Calculated properties

At the HSE level, K2AgSb [P63/mmc] shows a theoretical minimum direct band gap of 0.46 eV.
At the r²SCAN's bands fitted to HSE06's (with spin-orbit coupling) level, germanium diphosphide [Pmc2_1] (temperature: 300, bands: hse06, carriers: holes, doping: 19) shows an energy gap Eg of the band structure used, at the HSE06+SOC level of 2.00 eV.
At the G0W0@r²SCAN level, Si2B3ON5 [Cm] shows a minimum direct G0W0 band gap (r2SCAN starting point) of 6.77 eV and a smallest vertical gap minus band gap by single-shot GW on r2SCAN orbitals of 0.14 eV.
At the rev-vdW-DF2 level, PdIBr [P21/c] shows a magnetic moment of 0.00 μB/atom.
At the r²SCAN level, K2Na3(CN2)2(N3) [P1] shows a magnetic moment of 0.00 μB/atom.
At the r²SCAN+rVV10 level, La5ThIn2 [P4/mmm] shows a cell volume per atom of 31.6 A^3/atom.
At the r²SCAN+rVV10 with independent particles and G0W0's gap, where absorption reaches 1 per μm level, LiVRhGa [F-43m] (gap: G0W0, wavelength: 589, thickness: 500) (remark: by direct transitions alone, 0.43 eV above the indirect gap) shows an optical absorption edge taken at α = 1 μm⁻¹ of 0.87 eV.
According to r²SCAN, Pb2CuIn3S7 [Cm] has a formation energy from the elements of -0.65 eV per atom.
According to r²SCAN, Ti2TcRu [P4/mmm] has a cell volume per atom of 14.6 A^3/atom.
At the a calculation of effective masses (r²SCAN on HSE06's structure, without spin-orbit coupling) level, β-Ga2O3 [C2/m] shows a minimum eigenvalue of the hole effective-mass tensor of 2.33 m₀, a largest principal effective mass of holes of 6.89 m₀, an energy separation to the next band at the valence band maximum of 0.51 eV, a smallest splitting between the lowest and next conduction bands near the conduction band minimum of 3.27 eV and a minimum splitting between the top two valence bands near the VBM of 0.19 eV.
At the evGW0 level, CaGeN2 [I-42d] shows a theoretical E_gap of 4.52 eV.
According to r²SCAN, LiPd2H2 [I4/mmm] has a cell volume per atom of 9.7 A^3/atom.
At the r²SCAN+rVV10 level, CsSbSCl2 [Cm] shows a magnetic moment of 0.00 μB/atom.
At the r²SCAN level, Ti2Pd2In [P4/mbm] shows a formation energy from the elements of -0.54 eV per atom.
At the r²SCAN+rVV10 level, Hg2Sb3I [C2/c] shows a mass per unit volume of 7.60 g/cc, a decomposition energy (negative if stable) of -13 meV atom⁻¹ and an energy of cohesion of 2.01 eV per atom.
At the r²SCAN+rVV10 level, rubidium germanium bromide [R3m] shows a ground-state exciton binding energy including lattice screening of 0.0028 eV, a lowest-exciton radius r_exc including lattice polarization of 100.9 Å, a phonon energy at which the cumulative ionic screening reaches 90% of its total of 26 meV, a fraction of the lowest exciton's binding energy lost to lattice screening of 90 % and a ratio Eb/ħω_ph for the direct exciton and the highest-frequency polar phonons of 0.11.